Calculated properties

- C8H5Cl2NO in P21/c: r²SCAN+rVV10 mean electron effective mass 1.90 m_e
- Ca₃Ga₇Ir₄ in C2/m: DFT-r2SCAN mean Bader basin volume (Ca) 12.8 Å³, mean Bader basin volume (Ir) 25.9 Å³, mean Bader basin volume (Ga) 16.3 Å³
- Br₅Fr₂Mn in I4mm: r²SCAN + spin-orbit coupling magnetic anisotropy constant 0.018 MJ/m³, magnetic anisotropy energy 0.035 meV per magnetic atom, spin magnetisation 0.15 T
- GeNiO₆Ta in P4₂nm: r²SCAN+U calculated least direct gap 0.31 eV, calculated band gap with spin-orbit coupling 0.27 eV
- CuF₃Rb in P4/mbm: DFT-r2SCAN volume 14.2 Å³/atom
- C₄H₈Br₄O₂Sn in Pbcn: r²SCAN+rVV10 calculated band gap 2.47 eV
- Ba₂MgSn₄Zn₃ in P4̄m2: DFT-r2SCAN electrons per atom (filled shells, Ba 5p) 6.0, band centre from the Fermi level (filled shells, Ba 5p) -13.95 eV, electrons per atom (filled shells, Zn 3d) 10, band centre from the Fermi level (filled shells, Zn 3d) -7.63 eV, electrons per atom (filled shells, Sn 5s) 1.7, band centre from the Fermi level (filled shells, Sn 5s) -7.34 eV
- Ca₂Ru₂SiSn in P4mm: DFT-r2SCAN electrons per atom (filled shells, Si 3p) 3.0, band centre from the Fermi level (filled shells, Si 3p) -3.02 eV
- AlCaCu in Pbcm: DFT-r2SCAN unscreened plasma energy of free electrons 3.62 eV, least unscreened plasma energy over polarisations 2.79 eV, lowest plasmon 12.44 eV, plasmonic quality −ε1/ε2 at 633 nm 0.77, sunlight absorbed by an opaque piece 33 %, daylight through a 10 nm film 31 %
- ClOPa in C2/m: r²SCAN+rVV10 shifted to the HSE06 gap refractive index at long wavelengths 3.34, electronic permittivity 11.2, refractive index at 589 nm 2.76, birefringence at long wavelengths 0.651, birefringence at 589 nm 0.622, onset of direct absorption at 1 per μm 1.25 eV
- C₁₄H₉LaN₂O₁₀ in P1̄: r²SCAN+rVV10 bulk modulus 31 GPa
- C₂GeTi₄Zn in P6̄m2: DFT-r2SCAN unscreened plasma energy of free electrons 3.50 eV, least unscreened plasma energy over polarisations 1.59 eV, lowest plasmon 17.02 eV, plasmonic quality −ε1/ε2 at 633 nm 0.12, sunlight absorbed by an opaque piece 45 %, daylight through a 10 nm film 30 %
- V3B2 in P4/mbm: DFT-r2SCAN permittivity at 633 nm (ε1) 2.7, permittivity at 633 nm (ε2) 24
- Co₄ScZr in F4̄3m: DFT-r2SCAN states at the Fermi level per eV per atom of its element (Sc 3d) 0.53, states at the Fermi level per eV per atom of its element (Zr 4d) 0.57, states at the Fermi level per eV per atom of its element (Co 3d) 0.73
- BaNb₂O₇Tl₂ in C2/m: r²SCAN+rVV10 mean Bader basin volume (Tl) 26.2 Å³, mean Bader basin volume (Ba) 20.4 Å³, mean Bader basin volume (Nb) 9.1 Å³, mean Bader basin volume (O) 13.1 Å³
- Ga₂Ir₅Si in Pbam: DFT-r2SCAN unscreened plasma energy of free electrons 3.11 eV, least unscreened plasma energy over polarisations 2.37 eV, sunlight absorbed by an opaque piece 43 %, daylight through a 10 nm film 15 %, width of hyperbolic range 0.00 eV, mean interband ε2 from 800 to 2500 nm 34
- AgNO₃ in R3̄c: DFT-r2SCAN calculated least direct gap 2.17 eV
- AuBa₂In₄Zn₃ in P4̄m2: DFT-r2SCAN electrons per atom (filled shells, Ba 5p) 6.0, band centre from the Fermi level (filled shells, Ba 5p) -13.65 eV, electrons per atom (filled shells, Au 5d) 9.7, band centre from the Fermi level (filled shells, Au 5d) -4.60 eV, electrons per atom (filled shells, Zn 3d) 10, band centre from the Fermi level (filled shells, Zn 3d) -7.37 eV
- Co₂Te₃V in P2₁/m: r²SCAN+rVV10 mean Bader basin volume (Co) 12.8 Å³, mean Bader basin volume (V) 11.0 Å³, mean Bader basin volume (Te) 32.9 Å³
- Y2Pd4GaSi3 in P-4m2: DFT-r2SCAN reflectance (450 nm) 44 %, reflectance (550 nm) 55 %, reflectance (633 nm) 55 %, reflectance (650 nm) 56 %
- InY₃ in P6₃/mmc: DFT-r2SCAN interband ε2 (3 eV) 9.7, interband ε2 (5 eV) 7.5
- MgNi2F6 in P-31m: r²SCAN+U electron density of states mass 32 m_e, effective density of conduction states at 300 K 4.5e+21 per cm³, distance to the next conduction band of its spin 0.04 eV, hole mass 27 m_e, hole density of states mass 26 m_e, effective density of valence states at 300 K 3.3e+21 per cm³
- N₂NbSn₂Ti₃ in P3m1: DFT-r2SCAN plasma frequency 4.98 eV, rms Fermi velocity 4.97 ×10⁵ m/s, resistivity times mean free path 11.2 ×10⁻¹⁶ Ω m², lowest plasma frequency 3.14 eV, highest plasma frequency 5.68 eV, resistivity times mean free path along best axis 8.57 ×10⁻¹⁶ Ω m²
- Y2FeB in R3m: r²SCAN+rVV10 volume 20.3 Å³/atom
- B₄Ca₂Ir₄Rh in Fmmm: DFT-r2SCAN interband ε2 (3 eV) 12, interband ε2 (5 eV) 7.8
- Mg₃Rh₄Sn₄ in Immm: DFT-r2SCAN colour CIELAB (L*) 77, colour CIELAB (a*) 0.00, colour CIELAB (b*) 4, colour CIELAB (C*) 4
- In₂Pd₉Sc in P4/mmm: DFT-r2SCAN resistivity times mean free path along worst axis 16.9 ×10⁻¹⁶ Ω m²
- BiLa₃Rh₈ in R3m: DFT-r2SCAN nearest neighbours (Rh–Rh) 2.66 Å, nearest neighbours (Rh–Bi) 3.05 Å, nearest neighbours (La–Rh) 3.11 Å
- GaPd₉Zr₂ in P4/mmm: DFT-r2SCAN colour CIELAB (L*) 83, colour CIELAB (a*) -1, colour CIELAB (b*) 0.00, colour CIELAB (C*) 1
- Cl₆HfSn in P3̄1c: r²SCAN + spin-orbit coupling r2SCAN gap with the coupling 3.37 eV
- MnO₂₄P₆V₃ in P1: DFT-HSE06 calculated band gap 2.08 eV
- NiPd₄Pt₃ in I4/mmm: DFT-r2SCAN states at Fermi level with spin-orbit coupling 1.11 per eV per atom